ωB97M-V//r2SCAN+rVV10 run on amorphous SiO₂ surface bearing 4.1 OH per square nanometre, etch step (*O)SiF3 + HCl(g) → *OH + SiClF3(g) (HCl breaking the last Si-O back bond; once the site has reacted with 2 HF), initial bond lengths at one Si site: Si–F 1.56, 1.57, 1.57 Å, Si–O 1.60 Å, cell area 1.45 nm² (remark: r2SCAN+rVV10 missed its lab check on barriers; one patch of a glass that a learned potential made; one site of one small amorphous model; the surface is metastable, as it has a lower form) finished: activation energy Ea, referenced to the adsorbed state = 1.42 eV, apparent activation barrier relative to the separated reactants = 1.05 eV, ETS − E_products(ads) = 0.90 eV
RPBE//r2SCAN+rVV10 run on Si(111) with one H on each top Si atom, etch step (*Si)2SiF2 + HCl(g) → (*Si)SiClF2 + *SiH (HCl breaking the Si-Si back bond; once the site has reacted with 1 HF), 1.15 nm² surface cell (remark: r2SCAN+rVV10 missed its lab check on barriers) finished: activation energy Ea, referenced to the adsorbed state = 1.73 eV, apparent activation barrier relative to the separated reactants = 1.73 eV, reverse activation energy = 1.85 eV
HSE06-D3(BJ)//r2SCAN+rVV10 run on Si₀.₅Ge₀.₅(100)-2×1 with one H saturating the dangling bond of each dimer atom, etch step (*GeH)(*Si)2SiF + HF(g) + H2O(g) → (*Si)2SiF2 + *GeH2 + H2O(g) (HF breaking the Si-Ge dimer bond, with H2O as the proton's relay), reacting Si initially bonded to F (1.62 Å), Si (2.35 Å), Si (2.36 Å) and Ge (2.46 Å), breaking the 2.46 Å bond, cell area 1.22 nm² (remark: r2SCAN+rVV10 missed its lab check on barriers; one random arrangement of the alloy) finished: forward barrier from the adsorbed state = 0.91 eV, transition state energy ETS referenced to the free reactants = 0.14 eV, transition-state energy relative to the adsorbed products = 1.66 eV, overall Ea (max. rise from any state to a later one, incl. desorption) = 0.91 eV
r2SCAN+rVV10 run on otherwise H-covered Ge(001) with a (2×1) reconstruction, reaction SiH3* + H* → SiH2* + H2(g) (elimination from an adsorbed fragment; the group's H leaves with the other site's H) at the two atoms of one dimer (Ge-SiH3 and Ge-H), 2.56 nm² surface cell (remark: not checked against measurements; a spin crossing wasn't calculated) finished: E_act = 2.39 eV, effective energy barrier including the desorption step (largest climb from any state to any later state) = 2.39 eV
RPBE//r2SCAN+rVV10 run on 4H-SiC(0001) with H on all other sites, reaction CH3Cl(g) → CH3* + Cl* (dissociative adsorption) at two neighbouring top atoms (bare Si and bare Si), 0.98 nm² surface cell (remark: r2SCAN+rVV10 missed its lab check on barriers; a spin crossing wasn't calculated) finished: Ea (relative to the adsorbed state) = 0.14 eV, reverse activation energy = 4.22 eV, energetic span δE, max(Ej − Ei) with state j after state i = 0.38 eV
r2SCAN+rVV10 run on NH₂/NH-terminated amorphous Si₃N₄ (4.3 NH₂/nm², 4.3 NH/nm²), reaction N-H* + SiH3(nBu) → N-SiH2(nBu)* + H2 (SiH3(nBu) = butylsilane), 1.16 nm² supercell (remark: this method missed its lab check on barriers; its edge-sharing tetrahedra may be unusually reactive; one patch of a glass that a learned potential made; the slab has a lower form) finished: activation energy Ea referenced to the adsorbed state = 1.54 eV, ΔETS (vs. separated reactants) = 0.88 eV
rev-vdW-DF2//r2SCAN+rVV10 run on AlN(101̄0) passivated with NH₂ on Al and H on N, one on each top-layer atom, reaction N-H* + N-AlEt2* → (N)2AlEt* + C2H6 (later ligand exchange; following N-H* + AlEt3 → N-AlEt2* + C2H6; the grafted Al is bonded to one N and one NH2 of the surface), 0.93 nm² surface cell (remark: r2SCAN+rVV10 missed its lab check on barriers; a higher saddle may lie on the way; a lower path may exist) finished: E_act = 1.29 eV, barrier for the back reaction of the adsorbed products = 0.91 eV
RPBE//r2SCAN+rVV10 run on pristine (100) surface of TiN, reaction aniline → C6H6N* + H* (by C-H scission, on the surface's metal atoms), 1.16 nm² supercell (remark: r2SCAN+rVV10 missed its lab check on barriers) finished: activation energy Ea referenced to the adsorbed state = 1.58 eV, ΔETS (vs. separated reactants) = 1.76 eV
RPBE//r2SCAN+rVV10 run on Co(0001) (clean surface), reaction MoCp2H2 → MoH(C5H5)2* + H* (MoCp2H2 = bis(cyclopentadienyl)dihydridomolybdenum), 0.84 nm² supercell (remark: r2SCAN+rVV10 missed its lab check on barriers; crowded by its periodic images; the adsorbed molecule has a nearly broken bond) finished: activation energy Ea referenced to the adsorbed state = 0.39 eV
r2SCAN+rVV10 run on hydroxylated monoclinic ZrO2(-111), with 4.5 bridging OH per nm², reaction C6H11O* + H2 → C6H12O + H* at a full inhibitor layer of 3-hexyne (bound by hexyne + H* → C6H11*; 3.0 per nm²), 1.33 nm² cell (remark: this method missed its lab check on layers' densities and losses; a higher saddle may lie on the way) finished: activation energy Ea referenced to the adsorbed state = 1.33 eV, ΔETS (vs. separated reactants) = 1.25 eV
optB88-vdW//r2SCAN+rVV10 run on Mo(110) (clean surface), reaction Et2S → C4H9S* + H* (by C-H scission; Et2S = diethyl sulfide), 1.12 nm² supercell (remark: r2SCAN+rVV10 missed its lab check on barriers) finished: activation energy Ea referenced to the adsorbed state = 0.70 eV, ΔETS (vs. separated reactants) = -1.40 eV
r2SCAN+rVV10 run on bare amorphous HfO2, ligand transfer O* + COF2 → O-COF* + F*, which hands F to a top Hf atom (originally bonded to 5 O), 1.19 nm² cell (remark: not checked against measurements; one patch of a glass that a learned potential made) finished: activation energy Ea, referenced to the adsorbed state = 0.03 eV, apparent activation barrier relative to the separated reactants = -2.19 eV, reverse activation energy = 1.11 eV